Calculated properties

compound & space group & functional & formation energy per atom [eV/atom] \\
\hline
Al$_5$Cr$_3$Hf$_4$ & #187 & r²SCAN & -0.3 \\
Pd2PtCu & P4/mmm & r²SCAN & -0.1 \\
AlLiC & #62 & HSE & -0.2 \\
GaCo$_2$La$_2$Si & #99 & r²SCAN & -0.5 \\
BC8 silicon & - & LAK & 0.3 \\
IrTeI & #156 & rev-vdW-DF2 & -0.1 \\
NaRh₄SbAs₂ & P4/mmm & r²SCAN & -0.5 \\
Lu2Hf2O7 & P1 & r²SCAN & -3.8 \\
Sc$_3$TeI$_7$ & #156 & vdW-DF-cx & -1.3 \\
Cs5Ag2F8 & C2/m & GGA-PBE & -2.1 \\
Mn$_4$MoB$_5$ & #2 & r²SCAN & -0.4 \\
Bi2Ge2SbTe5 & R-3m & r²SCAN+D4 & -0.1 \\